Computed values

[GGA-PBEsol] RbS₄Sc₂Tl [P6̄m2, hexagonal]: energy of formation = -1.60 eV/atom
[MACE-MPA-0 (machine-learned potential)] Au₂Cu₂HfIn₂Ti [I4̄, tetragonal]: energy of formation = -0.14 eV/atom
[PET-OMAD-S (machine-learned potential)] CsNbSe₄Tl₂ [I4̄2m, tetragonal]: energy of formation = -0.72 eV/atom
[BEEF-vdW] LiYbCu2P2 [P-3m1] (remark: doubtful: differences from other cells or methods may come from unequal k-meshes, smearings or other settings): energy of formation = -0.77 eV/atom